When rock-salt calcium telluride is calculated with r²SCAN+rVV10, the shear elastic modulus is 27.4 GPa and the elastic modulus is 67.5 GPa. We ran PBE on CsAlSnSe3 (No. 36) and found that its ΔH_f is -0.9 eV/atom.